rhombohedral Cr2VHf2N5 [R3m] / r²SCAN (remark: doubtful) / density of states within about 0.2 eV of the Fermi level: 0.315 states/eV per atom / spin polarisation near the Fermi level: -84.94 % / largest spin moment on one atom: 2.313 μB
FeCo4Pd2Pt3 [Pmm2], at 5 GPa / vdW-DF2 / density of states within about 0.2 eV of the Fermi level: 1.043 states/eV per atom / spin polarisation near the Fermi level: -60.94 % / largest spin moment on one atom: 2.784 μB
HfTa2S2Se4 [P3m1], +3% biaxial strain in the (0001) plane / r2SCAN+D3(BJ) / density of states within about 0.2 eV of the Fermi level: 0.611 states/eV per atom / energy relative to the unstrained cell: 25.94 meV/atom / mean in-plane stress, positive in tension: 5.875 GPa
hexagonal Ru3YSi2 [P6/mmm], (10-10) plane strained biaxially by +2%, remaining dimensions unchanged / r²SCAN (remark: doubtful) / density of states within about 0.2 eV of the Fermi level: 0.921 states/eV per atom
orthorhombic NiZr4 [Fmmm], at the lattice parameters of Nb4Ni / LDA / density of states within about 0.2 eV of the Fermi level: 1.171 states/eV per atom
CaPdAgSn2 [I-4m2] / LAK / density of states within about 0.2 eV of the Fermi level: 0.489 states/eV per atom
orthorhombic Al2Cr3B2 [Cmmm], (001) in-plane biaxial strain of +2% / optPBE-vdW (remark: not the ground state) / density of states within about 0.2 eV of the Fermi level: 0.661 states/eV per atom / spin polarisation near the Fermi level: -16.90 % / largest spin moment on one atom: 2.207 μB
rhombohedral Ir2Sc4Cd [R-3m] / HSE03 / density of states within about 0.2 eV of the Fermi level: 0.534 states/eV per atom
cubic AgPd7 [Fm-3m] / BEEF-vdW / density of states within about 0.2 eV of the Fermi level: 1.725 states/eV per atom / shear modulus (Hill average): 39.76 GPa / Young's modulus (Hill average): 108.6 GPa / elastic constant C11: 163.3 GPa / elastic constant C12: 120.7 GPa / elastic constant C44: 60.25 GPa
Ca2Ag4Zn3Ga [P-4m2] / LDA (remark: doubtful) / density of states within about 0.2 eV of the Fermi level: 0.413 states/eV per atom
cubic Be2Ge [Fm-3m] / LDA+SOC / density of states within about 0.2 eV of the Fermi level: 0.098 states/eV per atom
trigonal Al6Cu3Pt [P3m1], (0001) in-plane biaxial strain of +2.4% / AM05 / density of states within about 0.2 eV of the Fermi level: 0.271 states/eV per atom
Co2Cu7 [P-31m] / PBEsol+SOC / density of states within about 0.2 eV of the Fermi level: 0.561 states/eV per atom / largest spin moment on one atom: 1.509 μB / largest orbital moment on one atom, in size: 0.088 μB
monoclinic ZnAg2Y [C2/c] / r²SCAN / density of states within about 0.2 eV of the Fermi level: 0.437 states/eV per atom
LiCu2F6 [P321] / GGA-PBEsol / density of states within about 0.2 eV of the Fermi level: 0.460 states/eV per atom / spin polarisation near the Fermi level: 8.61 % / largest spin moment on one atom: 0.302 μB
monoclinic AuAsSe [P21/m], at a pressure of 4.5 GPa / LDA (remark: doubtful) / density of states within about 0.2 eV of the Fermi level: 0.355 states/eV per atom
D022 VPt3 [I4/mmm] / LDA / density of states within about 0.2 eV of the Fermi level: 1.004 states/eV per atom / mean Fermi velocity: 2.931 10⁵ m/s / largest spin moment on one atom: 0.000 μB; vs experiment: VPt3 (phase not stated): ordered moment = 1 μB (for V, 1.7 K, atomically ordered)
monoclinic Fe2HfYCGe2 [Cm], at a pressure of 7.5 GPa / LAK / density of states within about 0.2 eV of the Fermi level: 0.427 states/eV per atom
rhombohedral Al4Ni2PtW [R3m] / GGA-PBEsol / density of states within about 0.2 eV of the Fermi level: 0.550 states/eV per atom
orthorhombic CdTa3N [Cmcm] / r2SCAN+SOC / density of states within about 0.2 eV of the Fermi level: 0.295 states/eV per atom
orthorhombic PtMo [Pmma], -0.5% axial strain in the [100] direction / revTPSS / density of states within about 0.2 eV of the Fermi level: 0.722 states/eV per atom / mean Fermi velocity: 3.724 10⁵ m/s
rocksalt mercury(II) selenide, at a pressure of 6 GPa / LDA / density of states within about 0.2 eV of the Fermi level: 0.495 states/eV per atom / mean Fermi velocity: 7.421 10⁵ m/s
tetragonal Pd2BaSb2 [I4/mmm] / GGA-PBEsol / density of states within about 0.2 eV of the Fermi level: 0.409 states/eV per atom
tetragonal TaBa2O4 [I4/mmm], +0.8% axial strain in the [001] direction / r2SCAN+rVV10 / density of states within about 0.2 eV of the Fermi level: 0.299 states/eV per atom / energy relative to the unstrained cell: 0.661 meV/atom / uniaxial stress, positive in tension: 1.377 GPa